{"formula": "Ni2SbSc(110) surface", "sg": "Fm-3m", "case": "film 4.4 angstroms in thickness", "xc": "r2SCAN", "WF [eV]": 3.66}
{"formula": "L21 InPd2Sc(110) surface", "case": "film 6.9 angstroms in thickness", "xc": "vdW-DF3-opt1", "WF [eV]": 4.30}
{"formula": "Ag3InLa3(001) surface", "sg": "P-1", "case": "film 14.6 angstroms in thickness", "xc": "vdW-DF3-opt1", "WF [eV]": 3.30}
{"formula": "RhZn", "sg": "Pm-3m", "case": "(110) surface, 14.7 Å film", "xc": "PBEsol", "WF [eV]": 4.95}
{"formula": "Al3CoSc3Sn2(10-10) surface", "sg": "P-62m", "case": "film 18.0 angstroms in thickness", "xc": "PBEsol", "WF [eV]": 3.93}
{"formula": "Au8Zn2Sn", "sg": "C2/m", "case": "(100) surface, 7.1 Å film", "xc": "PBEsol", "remark": "doubtful", "WF [eV]": 4.93}
{"formula": "Ti2Ni2AlBi", "sg": "I-42d", "case": "(110) surface, 6.2 Å film", "xc": "r2SCAN", "WF [eV]": 4.11}
{"formula": "LaAg8Te6", "sg": "R-3", "case": "(10-11) surface, 12.6 Å film", "xc": "HISS", "WF [eV]": 5.74}